{"formula": "Zn4Ni5Fe", "sg": "P4/mmm", "xc": "r2SCAN+SOC", "iron orbital moment m_orb for S ∥ c [Bohr magnetons]": 0.057, "orbital moment per Fe atom (M ∥ a) [Bohr magnetons]": 0.047}